Calculated properties

According to r2SCAN+rVV10, a surface O atom (bonded to 3 Zr, and to S of the adsorbate; 0.7 Å below the adsorbate-free surface's top heavy atom) beside reacted SOCl2 (split into OS (on O and Zr), HCl (with H from the slab, on Zr) and Cl (on Zr)) on OH-terminated m-ZrO₂(-111) (4.5 bridging OH nm⁻²) (coverage 0.75 per nm²) (remark: other products may be lower) has a minimum bond distance r_min(O–Zr) of 2.33 Å, a longest O–Zr bond length of 2.57 Å and an interatomic distance of the O-S bond (substrate to adsorbate) of 1.63 Å.